First-principles data

Compound	System	Theory	Remark	Infrared intensity per cell, sum of the two in-plane polarizations [km/mol]
alpha-cristobalite SiO2 (101) surface carrying 4.9 × 10¹⁴ single silanols/cm²	band of the Si-O stretch of OH bonded to Si (mixed with the wag of SiH2 bonded to N and O; the lower in wavenumber of 2 such; 2 modes per cell) at the reacting site after the step O-SiMe3* + SiH2(NEt2)2 → O-SiH2(NEt2)* + SiMe3(NEt2) (earlier: SiMe3(NMe2) binds at O-H and loses NMe2 as HNMe2), in-plane cell area of 1.6 nm²	PBEsol	not checked against measurements; the product may have lower forms; rough, from few k-points	330